Computed values

[a learned potential] a-LaSiTaOx (La:Si:Ta = 50:37:13): density = 5.307 g/cm³, number density = 67.94 atoms/nm³, mean coordination of the cations = 5.984
[r²SCAN+rVV10] amorphous Ta56Bi27Ti12Ge5 oxide (remark: a learned potential made the glass): density = 7.511 g/cm³, Young's modulus = 81.7 GPa, mean coordination of the cations = 5.67, mean bond length = 2.063 Å, formation energy = -2.66 eV/atom
[a learned potential] a-Ge–Se (29 at.% Ge and 71 at.% Se): density = 3.889 g/cm³, number density = 30.36 atoms/nm³, mean coordination = 2.588
[r²SCAN+rVV10] amorphous Zn43Ge30W20In7 oxide (remark: a learned potential made the glass): density = 5.624 g/cm³, Young's modulus = 67.3 GPa, mean coordination of the cations = 4.67, mean bond length = 1.915 Å, formation energy = -1.85 eV/atom
[r²SCAN+rVV10] a-Ge–As–Te–Se (8 at.% Ge, 28 at.% As, 40 at.% Te and 24 at.% Se) (remark: a learned potential made the glass): density = 5.007 g/cm³, Young's modulus = 18.0 GPa, mean coordination = 2.48, mean bond length = 2.566 Å, formation energy = 0.0258 eV/atom
[r²SCAN+rVV10] a-P–Te–Se (9 at.% P, 25 at.% Te and 66 at.% Se) (remark: a learned potential made the glass): density = 4.566 g/cm³, Young's modulus = 14.8 GPa, mean coordination = 2.17, mean bond length = 2.466 Å, formation energy = 0.0824 eV/atom
[r2SCAN meta-GGA] Cu–Ti–Nb–Si metallic glass (50 at.% Cu, 21 at.% Ti, 10 at.% Nb and 19 at.% Si) (remark: a learned potential made the glass): density = 6.831 g/cm³, mean bond length = 2.682 Å, formation energy = -0.166 eV/atom
[r²SCAN+rVV10] a-Sb–Te–Se (40 at.% Sb, 14 at.% Te and 46 at.% Se) (remark: a learned potential made the glass): density = 5.350 g/cm³, Young's modulus = 17.3 GPa, mean coordination = 2.56, mean bond length = 2.704 Å, formation energy = -0.151 eV/atom